Computed values

We ran DFT (r2SCAN) on Ta3Fe8Sn (R3m, No. 160) and found that its density of states within about 0.4 eV of the Fermi energy is 0.743 states/eV per atom, its spin polarization near the Fermi level is 12.72 % and its maximum spin magnetic moment on a single atom is 2.275 μB.

When AuClF (C2/c) is calculated with rVV10, the density of states within about 0.4 eV of the Fermi energy is 0.449 states/eV per atom and the alloy formation enthalpy from the Cmce parent compounds AuF2 and AuCl2 is -3.575 meV/atom.

When Ca2Ir4Ga3Sn (P-4m2, No. 115) is calculated with TPSS, the density of states within about 0.4 eV of the Fermi energy is 0.413 states/eV per atom.

When a neutral Pt vacancy (site 2 of 3) in Pt3PdNi7 (P1) (33-atom cell) is calculated with DFT (r2SCAN), the density of states within about 0.4 eV of the Fermi energy is 1.007 states/eV per atom, the spin polarization near the Fermi level is -68.14 %, the net μ_spin per cell is 21.2 μB and the maximum spin magnetic moment on a single atom is 0.965 μB.

We ran hybrid DFT (HSE06) on a neutral C vacancy (site 1 of 2) in TaNb2CN2 (P3m1) (48-atom cell) and found that its density of states within about 0.4 eV of the Fermi energy is 0.247 states/eV per atom.

When Au on the vanadium site (12-fold site) in V3B2 (P4/mbm, No. 127) (1 in 18) is calculated with DFT (r2SCAN), the density of states within about 0.4 eV of the Fermi energy is 0.408 states/eV per atom.

When Pd3In7 (Im-3m) is calculated with vdW-DF3-opt2, the density of states within about 0.4 eV of the Fermi energy is 0.237 states/eV per atom.

When Sr on the Nb site in D022 NbPd3 (1 in 9) is calculated with DFT (r2SCAN), the density of states within about 0.4 eV of the Fermi energy is 0.453 states/eV per atom.

When neutral As on the Ga site (next to 1 As and 3 Sb) in In3Ga3AsSb5 (Cm, No. 8) (36-atom cell) is calculated with v2-sregTM, the density of states within about 0.4 eV of the Fermi energy is 0.103 states/eV per atom.

We ran DFT (PBEsol) on a neutral La interstitial in LaRuNAs (P4/nmm) (32-atom cell) and found that its density of states within about 0.4 eV of the Fermi energy is 0.337 states/eV per atom.

When Te substituting for Se (5-fold site) in IrIn6Se2S (P1) (1 in 6) is calculated with hybrid DFT (HSE06), the density of states within about 0.4 eV of the Fermi energy is 0.142 states/eV per atom.

We ran DFT (LDA) on Au substituting for Pd in PdAg5 (Cmmm) (1 in 6) (remark: doubtful) and found that its density of states within about 0.4 eV of the Fermi energy is 0.282 states/eV per atom.

We ran DFT (PBEsol) on Ta on the Ti site (next to 6 V) in Ti5V7 (P-3m1, No. 164) (1 in 15) and found that its density of states within about 0.4 eV of the Fermi energy is 1.768 states/eV per atom.

When Sb on the Pt site in CaF2-type PtAl2 (1 in 16) is calculated with HSE03, the density of states within about 0.4 eV of the Fermi energy is 0.323 states/eV per atom.

We ran DFT (PBEsol) on PtPS (P213) and found that its density of states within about 0.4 eV of the Fermi energy is 0.475 states/eV per atom.

We ran DFT (r2SCAN) on a neutral Pt-on-Si antisite (site 4 of 8) in Ti6PtNiSi8 (Pm) (32-atom cell) and found that its density of states within about 0.4 eV of the Fermi energy is 0.590 states/eV per atom.